[r²SCAN, harmonic] Ti3ZnC2 MAX phase, element: Zn, at: M: root-mean-square displacement of Zn along one axis at 0 K by r2SCAN = 0.0545 Å, root-mean-square displacement of Zn along one axis at 298 K by r2SCAN = 0.130 Å